First-principles data

Calculations on ZrScGa₄ (P6/mmm, #191) with r2SCAN yield a N(E) within ~0.2 eV of EF of 0.266 states/eV per atom.
With PBEsol, we obtain for HfTiMoPd (P4mm, #99) (under biaxial strain of +1.2% in the (001) plane) a N(E) within ~0.2 eV of EF of 0.669 states/eV per atom, an average Fermi velocity of 3.681 10⁵ m/s, a strain energy Es of 4.263 meV per atom and a mean in-plane stress (negative in compression) of 3.612 GPa.
Calculations on WMn₂Ge (P4/mmm, #123) with HSE12s yield a N(E) within ~0.2 eV of EF of 0.156 states/eV per atom and an average Fermi velocity of 5.879 10⁵ m/s.
Calculations on B2 TiRu (Pm-3m) (+1.5% uniaxial strain along [111]) with HSE06 (remark: doubtful: the run may have ended in a false, metastable or unconverged electronic or spin state) yield a N(E) within ~0.2 eV of EF of 0.148 states/eV per atom.
With MVS, we obtain for Sr₂Ni₃ZnGa₄ (P4̄m2, #115) a N(E) within ~0.2 eV of EF of 0.634 states/eV per atom.
Calculations on ordered LaP₀.₂Sb₀.₈ (I4/mmm, #139) with rSCAN yield a N(E) within ~0.2 eV of EF of 0.075 states/eV per atom.
With HSE06, we obtain for PtVMoTe₆ (Cm, #8) a N(E) within ~0.2 eV of EF of 0.240 states/eV per atom.
With r2SCAN, we obtain for TiCo4Al3 (P4/mmm) (+2.4% biaxial strain in the (110) plane) a N(E) within ~0.2 eV of EF of 0.555 states/eV per atom, a strain energy Es of 14.34 meV per atom and a mean in-plane stress (negative in compression) of 8.155 GPa.
With r2SCAN, we obtain for Mg₃La₃CoPd₂ (P6̄2m, #189) a N(E) within ~0.2 eV of EF of 0.757 states/eV per atom.
With PBEsol, we obtain for Au₃Mg₄ (I4/mmm, #139) (under biaxial strain of +1.2% in the (110) plane) a N(E) within ~0.2 eV of EF of 0.313 states/eV per atom, a strain energy Es of 2.524 meV per atom and a mean in-plane stress (negative in compression) of 1.831 GPa.
With optB88-vdW, we obtain for NbPtSi (Imma, #74) a N(E) within ~0.2 eV of EF of 0.455 states/eV per atom.
With r2SCAN, we obtain for BaPd2Cd (Pmmn) a N(E) within ~0.2 eV of EF of 0.379 states/eV per atom.